PET-OMat-S (machine-learned potential) run on ordered W0.5Mo0.5N (space group Pnnm), (001) biaxial strain, ε = -0.8% finished: volume = 10.0 Å³/atom
PET-OMat-S (machine-learned potential) run on Mo4AlSe8 (space group R3m) (remark: doubtful) finished: volume = 20.8 Å³/atom